(2×1)-reconstructed Ge(100) surface with each dimer atom capped by a single Cl, etch step (*Ge)2(*GeCl)GeCl + HF(g) → (*Ge)2GeClF + *GeHCl (HF breaking the Ge-Ge dimer bond), cell area 1.28 nm² by r2SCAN+rVV10 (remark: this method missed its lab check on barriers) => intrinsic activation barrier (referenced to the adsorbed reactants) 1.48 eV, transition-state energy minus the sum of the isolated reactant energies 1.20 eV, reverse barrier height 0.86 eV, effective barrier (largest energy rise from an earlier to a later state along the pathway) 1.48 eV
fourth transition state in the aqueous cleavage of the Si-O bond of SiF3-OSi(OH)3 (a cluster model of SiO2) by HF2⁻, 3 further explicit waters, etchant at 1 mol/L, associative path; at this point: Si-O breaks by B3LYP-D4/C-PCM => Si-O bond distance (bond to the leaving group) 3.148 angstrom, unsigned wavenumber of the imaginary mode 44 cm⁻¹
the aqueous reaction HF + Y(OH)2(OHf(OH)3)(H2O) → HfF(OH)3 + Y(OH)3(H2O), undissociated molecules at 1 mol/L in pure water, no explicit solvent by LC-ωPBE-D3(BJ)/SMD//B3LYP-D4 (remark: checked against only a few measurements; the continuum hydrates HF too weakly) => free energy of reaction ΔG_r (T = 25 °C) -46.3 kJ mol⁻¹
Ti adatom on a C54 TiSi2(111) slab terminated by Si atoms, ideal cut, with a the shortest axis and c the longest by RPBE + transition-state theory with r2SCAN vibrations (remark: the same calculation in r2SCAN missed its lab check on pure metals' adatoms; a lower path may exist; uses lower magnetic states in which it wasn't relaxed; another, rearranged cut of this plane is lower; the path runs obliquely to this direction) => log10[D_d (cm²/s)] across [-110] at T = 300 °C -15.1, base-10 logarithm of the surface mass-transport coefficient δD in cm³ s⁻¹ across [-110] at 100 °C, stoichiometric material -47.3, base-10 logarithm of the surface mass-transport coefficient δD in cm³ s⁻¹ across [-110] at 300 °C, stoichiometric material -34.0, base-10 logarithm of the surface mass-transport coefficient δD in cm³ s⁻¹ across [-110] at 400 °C, stoichiometric material -30.4
CHC(O)O* → CC(O)O* + H* on Ru(10-15) by RPBE//rev-vdW-DF2 => forward barrier E_a,fwd, referenced to the adsorbed reactant 0.17 eV
monoclinic HfO2 in P21/c, Sn on Hf's site next to Sn on Hf's site, charge 0, atom: Sn with 7 O at 2.04 to 2.43 Å, part of the defect by r²SCAN => ground-state Bader charge of Sn 2.56 e
ClF3 adsorbed on Si(100)-(2×1), with one H on each dimer atom, coverage 0.85 per nm², intact by ωB97M-V//r2SCAN+rVV10 (remark: not checked against measurements; at best metastable, as a reacted form is lower in r2SCAN+rVV10) => adsorption energy (negative if bound) -0.09 eV
alpha-quartz SiO2 in P3_221, As substituting for O (AsO), N↑ − N↓ equivalent to 1 μB at q = 0 and 0 μB at q = -1 by HSE06 + one-dimensional multiphonon theory (remark: a lower state was found; depends on where the coupling is taken; such values missed their lab check badly, and real capture can be far faster) => direct NMP electron capture cross section, 300 K, charge state 0 5.9e-21 cm², direct NMP electron capture cross section, 150 K, charge state 0 3e-21 cm², direct NMP electron capture cross section, 450 K, charge state 0 1.7e-20 cm², electron trapping coefficient at 300 K via direct multiphonon emission, trap charge state 0 prior to capture 9.9e-14 cm³/s, activation energy of the electron capture cross-section near 300 K, charge state 0 0.05 eV
Rh(111) (clean surface), Cl atom (in ClSi; bonded to Si) of reacted SiH3Cl (split into ClSi (on Rh) and 3 × H (on Rh)), surface coverage 1.01 nm⁻² by r2SCAN+rVV10 (remark: other products may be lower) => Cl–Si bond length 2.03 angstrom, height above the topmost non-hydrogen atom of the adsorbate-free surface 3.7 angstrom
gaseous LuI, name: lutetium monoiodide by binary-encounter-Bethe (BEB) theory on Hartree-Fock orbitals with an ωB97M-V threshold (remark: not checked against measurements; Hartree-Fock's electronic state may differ from DFT's) => total cross section for ionization by electron impact at 8 eV 0.376 Å², total cross section for ionization by electron impact at 10 eV 1.20 Å², total cross section for ionization by electron impact at 12 eV 2.70 Å², total cross section for ionization by electron impact at 15 eV 4.89 Å², total cross section for ionization by electron impact at 20 eV 7.34 Å², total cross section for ionization by electron impact at 30 eV 9.64 Å²
S solute at the Ir Σ5(210)[001] STGB (fcc), substitutional (Ir replaced), solute loading 1.21 atoms per nm² by PBEsol + Landauer transport (remark: the same calculation in r2SCAN missed its lab check on pure metals' clean boundaries; may not be converged) => Δγ_GB (specific resistance change from the clean GB) 0.092 fΩ m², Sharvin-corrected specific resistance 0.540 fΩ m², average probability of electron reflection 52.7 %, ballistic Landauer conductance per unit area 0.9765 ×10¹⁵ S/m²
gaseous FeH(CO)4, name: tetracarbonylhydridoiron by binary-encounter-Bethe (BEB) theory on Hartree-Fock orbitals with an ωB97M-V threshold (remark: not checked against measurements; its ionization threshold is unsure; Hartree-Fock's electronic state may differ from DFT's) => ionization rate constant K_iz for Maxwellian electrons at T_e = 2 eV 1.7e-16 m³/s, ionization rate constant K_iz for Maxwellian electrons at T_e = 3 eV 1.3e-15 m³/s, ionization rate constant K_iz for Maxwellian electrons at T_e = 5 eV 9.7e-15 m³/s, ionization rate constant K_iz for Maxwellian electrons at T_e = 10 eV 6.2e-14 m³/s
NH2NH* → NH2* + NH* on Cu(111) by RPBE//rev-vdW-DF2 => forward barrier E_a,fwd, referenced to the adsorbed reactant 1.00 eV
amorphous In-Ga-Zn oxide (In:Ga:Zn = 2:1:3), In atom (neighbours O at 2.11, 2.13, 2.16 and 2.18 Å; nearest metal Zn at 3.03 Å; 5.76 Å from the defect) at an O vacancy (charge +1; the missing O was bonded to 2 In, 1 Ga and 1 Zn; nearest metals In at 2.4 Å, In at 2.4 Å, Zn at 2.5 Å, Ga at 2.7 Å and Ga at 3.2 Å) by LAK on r2SCAN geometries (remark: not checked against measurements; a learned potential made the glass; it may ionize in a larger cell; the isotropic part lacks core polarization; this form is never the stable one in HSE06) => a_iso(¹¹⁵In) 1593 MHz, principal ¹¹⁵In hyperfine coupling constant of least magnitude 1536 MHz, ¹¹⁵In HFCC (intermediate-magnitude principal component) 1539 MHz, ¹¹⁵In hyperfine coupling tensor principal component (largest in magnitude) 1703 MHz
aqueous conversion of [Zr(O2)(OH)2(H2O)2] (roughly trigonal prismatic, singlet, ligand bound by 2 O) to [Zr(HO2)(OH)3(H2O)2] (octahedral, singlet, ligand bound by 1 O, protonated at O), balanced by liquid water; ligand, in any protonation state: peroxide by PBE0-D3(BJ)/SMD//B3LYP-D4 with no outer waters (remark: not checked against measurements) => standard-state Gibbs free energy change (25 °C) 19.3 kJ mol⁻¹
CH2NH adsorbed on Co/Si-terminated CoSi2(110) by detailed balance with unit sticking on r2SCAN+rVV10//rev-vdW-DF2 (remark: the same calculation in rev-vdW-DF2 missed its lab check on binding energies) => desorption rate constant at 200 °C, log10(k/s⁻¹) -4.9, desorption rate constant at 300 °C, log10(k/s⁻¹) -1.0, desorption rate constant at 400 °C, log10(k/s⁻¹) 1.6
SiHCl3 bound to the Si-terminated (210) face of TiSi (unit cell with b < c < a) by detailed balance with unit sticking on optB88-vdW//rev-vdW-DF2 (remark: the same calculation in rev-vdW-DF2 missed its lab check on binding energies; some starts fell apart, so it may be short-lived) => desorption rate constant at 200 °C, log10(k/s⁻¹) 2.3, desorption rate constant at 300 °C, log10(k/s⁻¹) 4.8, desorption rate constant at 400 °C, log10(k/s⁻¹) 6.5
Ga2O3 in the amorphous state, O atom (neighbours Ga at 1.82 Å (which has 4 O), Ga at 1.90 Å (5 O), Ga at 1.97 Å (5 O)), pristine, quenched model 3, 1 eV broadening, energies calibrated against the measured ZnO peak by r2SCAN with half a core hole (remark: not checked against measurements; a learned potential made the glass) => O K-edge absorption cross section at the 1st of 3 peaks 1.03 Mb, maximum cross-section σ_max of O K-edge absorption peak 2 of 3 0.98 Mb, σ_peak (O K-edge XAS, peak 3 of 3) 1.08 Mb
reaction of the OH⁻ anion with SiH2F–GeH3 (model compound for SiGe) that cleaves the Si–Ge linkage in water, 3 additional explicit H₂O, etchant at 1 mol L⁻¹, associative reaction path by PBE0-D3(BJ)/SMD//B3LYP-D4 (remark: this method missed its lab check) => G(reactant complex) − G(separated reactants) at 25 °C 34.3 kJ mol⁻¹, G(first intermediate, adduct) − G(separated reactants) at 25 °C -15.1 kJ mol⁻¹, Gibbs energy at 25 °C of the second transition state, where the silicon–germanium bond breaks, referenced to infinitely separated reactants -12.6 kJ mol⁻¹, Gibbs free energy of the second intermediate (bond cleaved, new group on the central atom) relative to the separated reactants at 25 °C -24.7 kJ mol⁻¹, ΔG‡ for H transfer via TS3 measured from the separated reactants at 25 °C -22.5 kJ mol⁻¹, Gibbs energy ΔG of the post-reactive complex relative to the reactants at infinite separation (25 °C) -88.9 kJ mol⁻¹
Co(0001) (clean surface), C atom (bonded to O and 2 C, and to Co of the surface; one of 2 alike) of intact adsorbed acetylacetone (enol), surface coverage 1.19 nm⁻² by PBEsol ΔSCF on r2SCAN+rVV10 geometries (remark: not checked against measurements) => core-level C 1s binding-energy shift (relative to C bonded to O and 2 C in gaseous Hacac, 1.31, 1.38 and 1.49 Å from its heavy neighbours, after adding the adsorbate-free surface's work function) -2.21 eV
gas-phase reaction ZnCl(NMe2) → Zn(NMe2) + Cl by ωB97M-V//PBE0-D3(BJ) => bond dissociation enthalpy at 298 K 449.3 kJ mol⁻¹, G(products) − G(reactants) at 298 K and 1 bar 410 kJ mol⁻¹, G(products) − G(reactants) at 500 K and 1 bar 381 kJ mol⁻¹, G(products) − G(reactants) at 700 K and 1 bar 351 kJ mol⁻¹
wurtzite-type ZnO with magnesium substituted on 16.7% of the cation sites, (0001) film, +2% biaxial strain, one Zn40Mg8O48 SQS by GGA-PBEsol (remark: not checked against measurements) => a-axis length 3.301 angstrom, lattice constant c 5.084 angstrom
gaseous ZrF3(NH2), name: amidotrifluorozirconium by ωB97M-V without VV10//ωB97X-D3(BJ) => net dipole moment 2.43 D
gas-phase reaction SnCl4(OH2) → SnCl4 + H2O by ωB97M-V//PBE0-D3(BJ) (remark: not checked against measurements) => bond dissociation enthalpy at 298 K 28.4 kJ mol⁻¹, G(products) − G(reactants) at 298 K and 1 bar -6 kJ mol⁻¹, G(products) − G(reactants) at 500 K and 1 bar -30 kJ mol⁻¹, G(products) − G(reactants) at 700 K and 1 bar -53 kJ mol⁻¹